crystal	symmetry	functional	energy of formation [eV/atom]
hexagonal ordered BaAgAs0.5Sb0.5	P-6m2, no. 187	PET-MAD-S 1.6+D3(BJ) (machine-learned potential)	-0.93